Computed values

BeZnSe2 (Pna21), Cl substituting for Se (site 1 of 2), 1 in 16
functional: PET-OMat-S (machine-learned potential)
substitution energy E_sub: 0.6 eV

NiAs-type ScTe, Pb_Sc defect, 1 out of 24
functional: r2SCAN+rVV10
substitution energy E_sub: 2.9 eV

Sr₉Sn₃O₂ (P-3m1), Ge_Sn defect (site 2 of 2), 1 out of 6
functional: GGA-PBEsol
substitution energy E_sub: 0.7 eV

SrMgIn₃ (I-4m2), Pb_In defect (5-fold site), 1 out of 15
functional: r2SCAN+SOC
remark: doubtful: it includes the strain energy of another functional's geometry
substitution energy E_sub: 0.3 eV

La3Cu3Bi4 (I-43d), Se substituting for Bi, 1 in 16
functional: HSE06 hybrid DFT
remark: doubtful
substitution energy E_sub: -0.3 eV

Sn₂Ge₄SeTe₅ (P3m1), Bi_Sn defect (3-fold site), 1 out of 6
functional: r2SCAN meta-GGA
remark: doubtful: it includes the strain energy of another functional's geometry
substitution energy E_sub: 0.9 eV

Pb₃Sn₂S₃Te₂ (Cm), Se_S defect (next to 5 Pb and 1 Sn), 1 out of 9
functional: HSE06 hybrid DFT
remark: doubtful: it includes the strain energy of another functional's geometry
substitution energy E_sub: -0.1 eV

Pb₃SnS₄ (Pmn2₁), Se_S defect (site 2 of 3), 1 out of 16
functional: r2SCAN meta-GGA
substitution energy E_sub: 0.1 eV

ZnSnSb₂ (I-42d), P_Sn defect, 1 out of 8
functional: r2SCAN+rVV10
remark: doubtful: it includes the strain energy of another functional's geometry
substitution energy E_sub: 1.1 eV

LiLuPdGe (F-43m), Zr_Lu defect, 1 out of 8
functional: WC
remark: doubtful: it includes the strain energy of another functional's geometry
substitution energy E_sub: 0.7 eV

ordered Mg₀.₅Zn₀.₅O (C222), In_Zn defect (site 2 of 2), 1 out of 12
functional: r2SCAN meta-GGA
substitution energy E_sub: 1.3 eV

HfNbO₄ (P-42₁m), N_O defect (next to 2 Hf and 1 Nb), 1 out of 16
functional: r2SCAN meta-GGA
substitution energy E_sub: 2.4 eV

LaTiAlGe₂ (I-4m2), vanadium on the Ti site, 1 out of 5
functional: GGA-PBEsol
substitution energy E_sub: 0.9 eV

LiNbO2 (P63/mmc), Sn substituting for Nb, 1 in 8
functional: DFT-LDA
remark: doubtful: it includes the strain energy of another functional's geometry
substitution energy E_sub: 6.0 eV

Cu2C3S3 (P-1), Pb substituting for S (site 1 of 3), 1 in 12
functional: GGA-PBEsol
remark: doubtful: this method may have relaxed the cell to another structure than the given one
substitution energy E_sub: 1.9 eV

TaWSi (Pnma), Mo_Ta defect, 1 out of 8
functional: HSE06 hybrid DFT
remark: doubtful: the cell isn't fully relaxed
substitution energy E_sub: 0.9 eV

Ca₂Ni₃GaSi₄ (C222), Co_Ni defect (4-fold site), 1 out of 9
functional: PET-OMat-S (machine-learned potential)
substitution energy E_sub: 0.4 eV

SrTi₄O₈ (R-3m), Hf_Ti defect (site 1 of 2), 1 out of 8
functional: GGA-PBEsol
substitution energy E_sub: -0.3 eV

Sc₂AuAl₃ (R-3m), Ag_Au defect, 1 out of 8
functional: r2SCAN+SOC
substitution energy E_sub: 1.2 eV

rhombohedral perovskite LaCuO₃, Br_Cu defect, 1 out of 8
functional: GGA-PBEsol
remark: doubtful
substitution energy E_sub: 2.6 eV

Li₂CoGeS₄ (Pc), As_S defect (site 1 of 4), 1 out of 16
functional: SevenNet-l3i5 (machine-learned potential)
substitution energy E_sub: 1.4 eV

NbRh₅Si (P4/mmm), Au_Rh defect (11-fold site), 1 out of 20
functional: r2SCAN meta-GGA
substitution energy E_sub: 0.6 eV

Mg3HgS4 (P-43m), Bi substituting for Mg, 1 in 12
functional: r2SCAN+D3(BJ)
substitution energy E_sub: 4.7 eV

B3 AlP, Ir_Al defect, 1 out of 27
functional: r2SCAN+D3(BJ)-ATM
remark: doubtful: it includes the strain energy of another functional's geometry
substitution energy E_sub: 2.6 eV

YRu₄P₂ (P4₂/mnm), Os_Ru defect, 1 out of 16
functional: SevenNet-l3i5 (machine-learned potential)
substitution energy E_sub: 0.3 eV

Sr2Au4Ga3Ge (C222), In substituting for Ga (4-fold site), 1 in 9
functional: GGA-PBEsol
remark: doubtful: it relaxed to a cell whose proportions differ from the given one's by over 8%
substitution energy E_sub: 0.2 eV

YSc₅InN₇ (Cm), S_N defect (site 3 of 7), 1 out of 28
functional: DFT-LDA
remark: doubtful: it includes the strain energy of another functional's geometry
substitution energy E_sub: 0.9 eV

MgTiGa2 (P4/mmm), Cd substituting for Mg, 1 in 8
functional: optB88-vdW
remark: doubtful: it includes the strain energy of another functional's geometry
substitution energy E_sub: 0.4 eV

Ag₂SnTe₃ (Cc), S_Te defect (site 3 of 3), 1 out of 18
functional: PET-OMat-S (machine-learned potential)
substitution energy E_sub: -0.1 eV

ordered Si₀.₅Ge₀.₁₂₅Sn₀.₃₇₅ (Pmm2), Ga_Si defect (site 3 of 3), 1 out of 16
functional: r2SCAN+rVV10
substitution energy E_sub: -0.1 eV

PbSnSSe (Cm), As_S defect (site 1 of 2), 1 out of 9
functional: HSE06 hybrid DFT
remark: doubtful
substitution energy E_sub: 1.3 eV

CdZnTe2 (C2), Al substituting for Cd (site 2 of 3), 1 in 9
functional: GGA-PBEsol
remark: doubtful
substitution energy E_sub: 0.9 eV